Calculated properties

Calculations on the reaction Si-O + H2O → Si-OH + H-O of one molecule with one Si-O bond in amorphous Al2SiO5 network (at one 1.57 Å bond picked for a low transition state, with the attacked Si bonded to 4 O, and the leaving O to 1 Si and 1 Al at an angle of 147° to the bond) with PBE0-D3(BJ) on r²SCAN+rVV10 geometries (remark: the same calculation in r2SCAN+rVV10 missed its lab check on reaction energies; a learned potential made the glass; other bonds change too; the search is unsure in glasses with a metal; the attacked bond doesn't fully break) yield a reaction energy relative to the gas-phase molecule and the pristine glass (negative = exothermic) of -0.42 eV.

With PBEsol, we obtain for the twin boundary on (331) in the C54 phase of TiSi2 (with a the shortest axis and c the longest) (remark: not checked against measurements) a grain boundary energy of 0.970 J m-2.